rearranged form of bare monoclinic HfO2(001), then modified (O replaced by 2 Br: 2.8 per nm²), recoil ejection of Br from the surface, kick along the outward normal to the Br atom, which has 1 Br-Hf bond to the surface and is outermost, 1.06 nm² cell at 0 K | HSE06 on r2SCAN geometries (remark: not checked against measurements) | energy cost of removing a neutral bromine atom with all atomic positions fixed 4.90 eV